Calculated properties

trigonal Rh2Al2Sn [P-3m1, trigonal] / PBEsol / incompressibility 157 GPa
tetragonal KRb3In4Pb2Sn2 [I4mm, tetragonal] / HSE06 (remark: doubtful) / density of states within about 0.4 eV of the Fermi energy 0.208 states/eV per atom